Calculated properties

Calculations on BaHfN₂ in P4/nmm, tetragonal with r2SCAN meta-GGA yield a cell volume per atom of 17.9 Å3/atom. With DFT (PBEsol), we obtain for BaZn₂Si₂ in P3̄m1, trigonal a c-axis resistivity–mean free path product of 14.91 10⁻¹⁶ Ω m². With DFT (PBEsol), we obtain for MnAlSi in I4/mmm, tetragonal a heat of formation of -0.35 eV/atom. Calculations on antiperovskite Sr3SnO in Pm-3m with optB88-vdW (remark: doubtful: the differences between the cells may be largely numerical noise or rounding; without LO-TO splitting) yield a highest optical phonon frequency at Γ of 200 cm^-1. With AM05, we obtain for Cu₆In₂N in Fm3̄m, cubic (remark: doubtful) a DOS within ~0.2 eV of EF of 0.476 states/eV per atom. Calculations on Sr₂CoZnO₂Se₂ in P3m1, trigonal with DFT (PBEsol) (remark: not the ground state) yield a largest atomic spin magnetic moment of 2.115 Bohr magnetons. With LAK, we obtain for Ca₄Ir₂PdPtZn₂ in Cm, monoclinic a DOS within ~0.4 eV of EF of 0.341 states/eV per atom. With r2SCAN meta-GGA, we obtain for Cs2TeI3Cl3 in Fmm2 a cell volume per atom of 40.7 Å3/atom. With TASK, we obtain for IrBiSe in P213 a calculated smallest valence-to-conduction band gap at the same k-point of 1.414 eV. Calculations on HfNb₂VC₄ in I4/mmm, tetragonal with PET-MAD-S 1.6 (machine-learned potential) (remark: without LO-TO splitting) yield a highest optical phonon frequency at Γ of 653 cm^-1. With HSE06 hybrid DFT, we obtain for CdMn4Se4Te in Cm (remark: not the ground state) a largest atomic spin magnetic moment of 4.566 Bohr magnetons. With B1WC, we obtain for GdTlS₂ in R3̄m, rhombohedral a calculated bandgap of 1.99 eV. Calculations on NiAuSn₂ in P3̄m1, trigonal with PET-OMat-S (machine-learned potential) yield a cell volume per atom of 20.2 Å3/atom. With PET-OMAD-S (machine-learned potential), we obtain for Ga₄BSb₅ in Imm2, orthorhombic (remark: without LO-TO splitting) a highest optical phonon frequency at Γ of 519 cm^-1. With DD-r²SCANH, we obtain for Cd₃ZnS₃Te in Pm, monoclinic (-0.5% biaxial strain in the (010) plane) a calculated bandgap of 2.25 eV. With MS2, we obtain for CdGeSe₂ in P4/mmm, tetragonal a cell volume per atom of 22.1 Å3/atom. Calculations on h-TiAl₂ (-3% biaxial strain in the (100) plane, other dimensions held) with HSE03 yield a calculated bandgap of 0.00 eV. Calculations on Nb₂RuAl₃ in P6₃/mmc, hexagonal with r2SCAN meta-GGA yield a lattice parameter a of 5.176 angstrom, a cell parameter along the c axis of 7.993 angstrom, a calculated density of 6.588 g/cm^3 and a ⟨dNN⟩ of 2.623 angstrom. Calculations on LaPd₂Ga in R3̄m, rhombohedral (on the lattice of LaNi2Ga) with DFT (PBEsol) yield a DOS within ~0.2 eV of EF of 0.559 states/eV per atom and a ⟨vF⟩ of 5.049 10⁵ m/s. With HSE06 hybrid DFT, we obtain for V₂PdSi₂ in Immm, orthorhombic (on the lattice of Ti2PdSi2) (remark: without LO-TO splitting) a highest optical phonon frequency at Γ of 482 cm^-1. With r2SCAN meta-GGA, we obtain for Sc₄TiO₄ in I4/m, tetragonal a heat of formation of -2.74 eV/atom. With DFT-LDA, we obtain for AuInSb2 in P4/mmm (remark: doubtful) a ⟨vF⟩ of 7.774 10⁵ m/s. With HSE06 hybrid DFT, we obtain for SnGeSeTe in P21/m a calculated bandgap of 0.78 eV. Calculations on BaV₂F₆ in P3̄1m, trigonal with SevenNet-l3i5 (machine-learned potential) (remark: not the ground state; without LO-TO splitting) yield a highest optical phonon frequency at Γ of 388 cm^-1.